Simulation summary

When Y2TiMoCSi2 (space group P1) is calculated with MACE-MPA-0 (machine-learned potential), the formation energy is -0.64 eV per atom.
We ran GAM on Mg2Hg2S3Se (space group Cmm2) and found that its formation energy is -0.48 eV per atom.
We ran rVV10 on V2MoSe6 (space group P1) (ordered P1 structure) and found that its formation energy is -0.57 eV per atom.
We ran SevenNet-l3i5 (machine-learned potential) on Ni5Cu7 (space group Cmmm) and found that its formation energy is 0.00 eV per atom.
We ran PBEsol on Fe3Sn (space group Pm-3n) and found that its formation energy is 0.07 eV per atom.
When TaW6Mo (space group P4/mmm) is calculated with PBEsol, the formation energy is -0.06 eV per atom.
When Sr3Ge2O7 (space group I4/mmm) is calculated with HSE06, the formation energy is -2.44 eV per atom.
When BaSr2CaTe4 (space group P2/m) is calculated with PBEsol, the formation energy is -1.69 eV per atom.
We ran MACE-MPA-0 (machine-learned potential) on TbYIn2Al4 (space group P4/mmm) and found that its formation energy is -0.39 eV per atom.
We ran SevenNet-l3i5 (machine-learned potential) on Y2Mn3CrSi4 (space group P-4m2) and found that its formation energy is -0.61 eV per atom.
We ran SevenNet-l3i5 (machine-learned potential) on TaCoSi (space group R-3m) and found that its formation energy is -0.27 eV per atom.
When PbCd2SnTe4 (space group Pmmm) is calculated with LDA (remark: doubtful: it includes the strain energy of another functional's geometry), the formation energy is -0.24 eV per atom.
When H4Hg2N2BrCl (space group Pmm2) is calculated with SCAN+rVV10 (remark: doubtful: it includes the strain energy of another functional's geometry), the formation energy is -0.40 eV per atom.
When In5Ga3N4As4 (space group R3m) is calculated with LDA (remark: doubtful: it includes the strain energy of another functional's geometry), the formation energy is -0.14 eV per atom.
We ran HSE06 on Ag2SnSSe2 (space group Cmc2_1) and found that its formation energy is -0.32 eV per atom.
We ran PBEsol on LiNbO3-type zinc metatitanate and found that its formation energy is -2.46 eV per atom. In the lab, ZnTiO3 (R-3) shows a formation enthalpy of -309.1 kcal/mol (298 K).
When TaNb5C6 (space group R32) is calculated with PBEsol (remark: doubtful: the cells may differ in a second way, such as a distortion that only some of them made, so their differences needn't come from the stated change), the formation energy is -0.44 eV per atom.
We ran HSE06 on SrAu4Sn (space group F-43m) (remark: doubtful: it includes the strain energy of another functional's geometry) and found that its formation energy is -0.39 eV per atom.
We ran PBEsol on U2Zr (space group P6/mmm) and found that its formation energy is 0.12 eV per atom.
When SiZrTi2O8 (space group P422) is calculated with r2SCAN, the formation energy is -2.93 eV per atom.
When CaPdSi3 (space group Cmmm) is calculated with optB86b-vdW (remark: doubtful: it includes the strain energy of another functional's geometry), the formation energy is -0.49 eV per atom.
We ran SevenNet-l3i5 (machine-learned potential) on SrBa2PbTe4 (space group P2/m) and found that its formation energy is -1.46 eV per atom.
When CrSbF6 (space group R-3) is calculated with HSE06 (remark: doubtful: it relaxed to a cell whose proportions differ from the given one's by over 8%), the formation energy is -2.66 eV per atom.
When Ru2Ge (space group P6_3/mmc) is calculated with PBEsol, the formation energy is 0.08 eV per atom.
We ran mBEEF on Mn2IrCo3Ga2 (space group P-4m2) (remark: doubtful: it includes the strain energy of another functional's geometry) and found that its formation energy is -0.39 eV per atom.
When Sn3NbS3Se5 (space group P3m1) is calculated with rev-vdW-DF2, the formation energy is -0.50 eV per atom.
When Ca6VSO7 (space group F-43m) is calculated with LAK (remark: doubtful: it includes the strain energy of another functional's geometry), the formation energy is -2.88 eV per atom.
When Mg3IrO6 (space group R-3) is calculated with r2SCAN (remark: doubtful: a missing or small moment may come from starting with too little spin, or none), the formation energy is -2.04 eV per atom.
We ran MACE-MPA-0 (machine-learned potential) on Pb3SnSe3Te (space group Amm2) and found that its formation energy is -0.49 eV per atom.
We ran HSE06 on CsSnBiBr6 (space group P-31c) and found that its formation energy is -1.14 eV per atom.
When NiAu5Ga2Bi2 (space group P3m1) is calculated with PBEsol, the formation energy is -0.02 eV per atom.
When Rh4Co2In2BC (space group I4/mmm) is calculated with SCAN (remark: doubtful: it includes the strain energy of another functional's geometry), the formation energy is -0.21 eV per atom.